Calculated properties

DD-RSH-CAM run on ordered In₀.₇₅Al₀.₂₅As (space group P4̄3m), Rh_In defect, ordered alloy finished: minimum Rh–As interatomic distance in charge state -1 = 2.47 Å, distance of the Rh atom from the lattice site, charge -1 = 0.01 Å
DFT-HSE06 run on CuAu-ordered GaAlAs2 (space group P-4m2), Rh on Al's site, an ordered alloy finished: minimum Rh–As interatomic distance in charge state +2 = 2.36 Å, distance of the Rh atom from the lattice site, charge +2 = 0.07 Å, minimum Rh–As interatomic distance in charge state +1 = 2.38 Å, distance of the Rh atom from the lattice site, charge +1 = 0.05 Å, minimum Rh–As interatomic distance in charge state 0 = 2.39 Å, distance of the Rh atom from the lattice site, charge 0 = 0.01 Å